Computed values

MACE-MPA-0 (machine-learned potential) gives YInSe2 (R3m) an atomic volume of 29.8 Å³/atom.